[r2SCAN+rVV10] ScInSe3 in Cmc21: net magnetization = 0.00 μB per atom
[DFT (r2SCAN)] yttrium nickel silicide YNi3Si2 in Imma, (1 0 1) surface plane, nonmagnetic calculation: specific surface energy = 1.62 J/m2
[DFT (r2SCAN)] intermetallic SrMg4Pd in Pmma, (0 0 1) surface plane: specific surface energy = 0.68 J/m2
[r2SCAN+U] CeMnO6Te in P-31c (remark: without scattering by spins): lattice thermal conductivity along the a axis at 300 K from the Boltzmann transport equation with r2SCAN+U = 5.29 W/(m·K), b-axis lattice thermal conductivity κl at T = 300 K from Boltzmann transport theory at the r²SCAN+U level = 5.29 W/(m·K), c-axis lattice thermal conductivity at 300 K from the Boltzmann transport equation with r2SCAN+U = 5.24 W/(m·K), largest eigenvalue of κ_lat (r2SCAN+U, phonon BTE, T = 300 K) = 5.29 W/(m·K), average lattice thermal conductivity of the isotopically pure crystal at 300 K (BTE, r2SCAN+U) = 5.29 W/(m·K)